First-principles data

rev-vdW-DF2 run on SiO2 (amorphous, surface OH: 4.1 nm⁻²), band of the O-H stretch of OH bonded to Si (2 modes per cell) at the reacting site before the step O-H* + SiMe3(NEt2) → O-SiMe2(NEt2)* + CH4, 1.5 nm² surface cell (remark: one small patch, and a learned potential made the glass) finished: mean bond distance of the stretching bonds = 0.970 Å
r²SCAN+rVV10 run on surface-hydroxylated α-Al2O3(0001) with bridge-bonded OH at an areal density of 15.3 nm⁻², band of the Al-O stretch of OH bonded to two Al (2 modes per cell) at the reacting site after the step O-SiMe3* + ZnEt2 → O-ZnEt* + SiMe3Et (earlier: SiMe3(NMe2) binds at O-H and loses NMe2 as HNMe2), 1.4 nm² surface cell (remark: the product may have lower forms) finished: mean bond distance of the stretching bonds = 1.820 Å, Cartesian interatomic force constant along the bond = 10.6 eV/Å²
DFT (PBEsol) run on otherwise hydrogen-covered silicon (110) face, band of the Ge-H stretch of GeH bonded to Ge and two Si (one mode per cell) at the reacting site after the step SiH3CH3(g) → SiH2CH3* + H* (at two bonded surface atoms (bare Ge and bare Ge)), 1.3 nm² surface cell (remark: the product may have lower forms) finished: mean bond distance of the stretching bonds = 1.551 Å
rev-vdW-DF2 run on bare Ru(0001), band of the C-C stretch of CH bonded to two C and Ru (the 3rd highest in wavenumber of 4 such; one mode per cell) at the reacting site after the step RuCp2 → C10H9Ru* + H* (RuCp2 dissociates at a C-H bond of a ring), 1.0 nm² cell (remark: the product may have lower forms) finished: mean bond distance of the stretching bonds = 1.435 Å